r²SCAN predicts that one B atom captured by the Si monovacancy in orthorhombic ZrSi2 (Cmcm) (minimum-energy V_Si site, B neighbors: 2 Si) has a shortest B-Si interatomic distance of 2.09 angstrom and a B–vacancy distance (vacancy on the nearest ideal Si site) of 0.27 angstrom.